Simulation summary

Formula	Symmetry	System	Theory	Remark	Result
quartz (SiO2)	P3_221, trigonal	complex formed by fluorine at an interstitial site and zirconium substituting for silicon (F_i–Zr_Si), charge 0, spin 1/2, about C1 symmetry, nucleus: O with 1 Si at 1.67 Å and 1 Zr at 2.16 Å, with the most spin	r2SCAN on HSE06 geometries	-	e²qQ/h for ¹⁷O -10.4 MHz; net unpaired spin inside the atomic Voronoi polyhedron 0.704 electrons
zinc-blende Ge0.5Si0.5	-	vanadium substituting for silicon, with the pure elements as reservoirs	HSE06	a hybrid suits this metal reservoir poorly; not checked against measurements	formation energy (E_F = E_g/2) 1.41 eV; equilibrium charge state for a mid-gap Fermi level -1 e; E_form at the VBM (q = -1) 1.96 eV
Ru(0001)-(2×2) with 0.25 ML of O in hcp sites	-	C atom (bonded to H, 2 C and Ru; one of 5 alike) of intact adsorbed (benzene)(1,3-cyclohexadiene)ruthenium, coverage 0.99 per nm²	RPBE ΔSCF on r2SCAN+rVV10 geometries	its lab check passed, but had no case like this; partly dissociated, with a bond stretched by over 18%; at best metastable, as a reacted form is lower	C 1s binding energy (referenced to the Fermi level, calibrated to one measured line) 284.33 eV
indium zinc oxide (amorphous, 1 In per 3 Zn)	-	Zn atom (bonded to 4 O at 1.90 to 2.03 Å) (the higher in coupling of 2 such), defect-free, quenched sample 7	r2SCAN with semicore states	such values missed their lab check; a learned potential made the glass; the sign means little, as η is near 1	⁶⁷Zn quadrupolar coupling constant C_Q 16.4 MHz
monoclinic ZrO2	P2_1/c, monoclinic	complex formed by titanium substituting for zirconium and nitrogen substituting for oxygen (Ti_Zr–N_O), in its lowest form at each charge	HSE06	not checked against measurements	change in charged-state formation energy at E_F = VBM, q = -1, hydrostatic ΔV/V = -1.5% -59 meV; change in charged-state formation energy at E_F = VBM, q = -1, hydrostatic ΔV/V = +1.5% 76 meV; change in defect formation energy at -2% biaxial strain in the (001) plane for charge state -1, with the Fermi level at the VBM -95 meV; change in defect formation energy at +2% biaxial strain in the (001) plane for charge state -1, with the Fermi level at the VBM 122 meV; strain-induced shift in formation energy for charge state q = -1 with E_F at the valence band maximum, uniaxial stress along [100], ε = -1% 13 meV; strain-induced shift in formation energy for charge state q = -1 with E_F at the valence band maximum, uniaxial stress along [100], ε = +1% -8 meV
otherwise H-covered Si(110)	-	gain peak (mostly the Ge-H stretch of GeH bonded to Ge and two Si) in the infrared difference spectrum (after less before, reacting groups only, field normal to the surface, 20 cm-1 line width) of the step GeH4(g) → GeH3* + H* (at two bonded surface atoms (bare Ge and bare Ge)), 1.3 nm² cell	r2SCAN+rVV10	not checked against measurements; the product may have lower forms	IR intensity gained per cell (single-line equivalent at equal height) 11 km/mol
HfO2	Pca2_1, orthorhombic	complex formed by hydrogen at an interstitial site and nitrogen substituting for oxygen (H_i–N_O), charge -1, spin 1/2, on the O site with 3 Hf at a mean 2.10 Å, about C1 symmetry, nucleus: Hf with 7 O at 2.06 to 2.26 Å, with the most spin	DD-PBE0 on HSE06 geometries	this charge is never the stable one; the electron may be partly the host's own	net unpaired spin inside the atomic Voronoi polyhedron 0.253 electrons
MgO:Be (rock salt, 8 Be_Mg in 16 f.u.)	-	lowest arrangement found, stress-free, space group I41/a	PBEsol	not checked against measurements; the rock-salt cell is probably only metastable; the rock-salt cell is far from its ideal form	lowest zone-center optical phonon frequency of the 32-atom cell without LO-TO splitting 128 cm^-1; maximum zone-center optical frequency ω_max for the 32-atom cell excluding LO-TO splitting 921 cm^-1
the reaction Hf(CH3O)(MeCp)2N* → Hf(MeCp)2N* + CH3O* on Hf/N-terminated HfN(100)	-	-	harmonic transition-state theory on rev-vdW-DF2	this method missed its lab check on barriers; an adsorbate's ring lies on the surface, and has nearly left its metal	log10(k_rev/s⁻¹) at 300 °C, per site at unit coverages 0.9
t-ZrO2:Y (P42/nmc) with 12.5% Y on the cation sublattice and 3.12% charge-compensating V_O on the O sublattice	-	clamped to the polar phase's (001) plane at -2% biaxial strain, in its own lowest orientation, one quasi-random Zr28Y4O62 cell	PBEsol	the same calculation in r2SCAN+rVV10 missed its lab check	orientationally averaged static dielectric constant, clamped cell 34.8; out-of-plane static dielectric constant at fixed strain, with the fourfold axis along the film normal 26.1; lowest eigenvalue of the clamped static dielectric tensor 26.1; intermediate principal static κ at fixed strain 36.7; highest principal static relative permittivity at constant strain 41.7
rutile (TiO2)	-	arsenic at an interstitial site (As_i), in the growth that favours it most, with chemical potentials relative to the elements of 0 eV for As	r2SCAN with HSE06 band edges	a lower state may be missing; not checked against measurements	E_form at the VBM (q = +3) -4.74 eV
4H-SiC	P63mc	Sc on Si's site next to interstitial C, 4H polytype, charge -1, on the Si site with 4 C at 1.88 to 1.89 Å and the C site with 4 Si at 1.89 Å, atom: Sc with 6 C at 2.10 to 2.72 Å, part of the defect	HSE06 ΔSCF on r2SCAN geometries	such values missed their lab check, which had only other elements	Sc 2p BE shift referenced to the scandium-on-silicon defect with charge -1 -1.02 eV